Calculated properties

When unstrained CrSi2 (C40, P6222) is measured, the band gap is 0.35 eV (thermal gap, resistivity and Hall effect). Calculations on hexagonal CrSi2 (-1% uniaxial strain along [0001]) with LDA yield a calculated electronic band gap of 0.30 eV.

With evGW0@r2SCAN, we obtain for Sr3PbS4 in P4/mmm, no. 123 a calculated electronic band gap of 2.24 eV.